DFT results

With RS-DDH, we obtain for trigonal CdMgS2 (space group P3m1) (uniaxially strained by -3% along [1-100]) a theoretical minimum vertical band gap of 3.272 eV.
Calculations on tetragonal La2Mg2Pd (space group I4/mmm) ((001) biaxial strain, ε = +1.5%) with HSEsol yield a mean atomic volume of 27 Å3/atom.
Calculations on tetragonal Al2N4SiZn (space group I-42m) (in the ZnAl2GeN4 lattice) with PBEsol yield a static relative permittivity of 10.
Calculations on KAuSe (space group Cmcm) with LDA yield an electron effective mass m* of 0.33 m_e.
Calculations on tetragonal AlCa3Mg2 (space group P4/mmm) with r2SCAN yield a mean atomic volume of 29 Å3/atom.
Calculations on MgCd5S4Te2 (space group P1) with r2SCAN (remark: without LO-TO splitting) yield a highest phonon wavenumber at q = 0 (without LO–TO splitting) of 332 cm-1.
With SOGGA, we obtain for tetragonal AgCdCu (space group I4mm) a mean atomic volume of 16 Å3/atom.
Calculations on RbRhS2 (space group P-3m1) with RPA@r2SCAN yield an enthalpy of formation of -0.9 eV atom⁻¹.